{"formula": "Co", "sg": "P63/mmc, no. 194", "case": "(0001) cleavage through a layer of substitutional Au on Co sites, gold sheet concentration 4.78/nm², equivalent to 1 in every 4 primitive planar cells, neutral supercell, split at an interlayer distance of 1.98 Å", "xc": "r²SCAN on rescaled PBEsol geometries", "remark": "the same calculation in PBEsol missed its lab check", "change in the relaxed work of separation per Au atom (its segregation energy from the crystal to the new surface, negative if it embrittles) [eV]": -1.25, "relative change in the relaxed work of separation (from the pure crystal's) [%]": -21.7}